Computed values

HSE06 on r2SCAN geometries run on InGaZnO4 (amorphous, quench rate = 3 K/ps), O atom (bonded to 2 In and 1 Ga; 2.89 Å from the defect) at an O vacancy holding one H (charge +1; as H on metal; the missing O was bonded to 2 In and 2 Zn; nearest metals Zn at 1.9 Å, In at 2.0 Å, Zn at 2.3 Å, In at 2.4 Å and Ga at 3.4 Å) (remark: such values missed their lab check; a learned potential made the glass) finished: quadrupole coupling C_Q of ¹⁷O = 3.46 MHz